Computed values

Formula, Case, Theory, Remark, "Fluorine-silicon distance in the transition-state geometry, for the bond that forms [Å]", "Carbon-oxygen distance in the transition-state geometry, for the bond that forms [Å]", "r(C-F) at the TS, bond broken [Å]", Lower limit of the imaginary vibrational frequency at the transition state [cm⁻¹]
amorphous SiO2 with 1.4 free OH per nm², "ligand transfer O* + COF2 → O-COF* + F*, which hands F to a top Si atom (originally bonded to 4 O), 1.45 nm² cell", r2SCAN+rVV10, "one patch of a glass that a learned potential made; the site is in a strained three-membered ring; the surface is metastable, as it has a lower form", 2.05, 1.63, 1.58, 293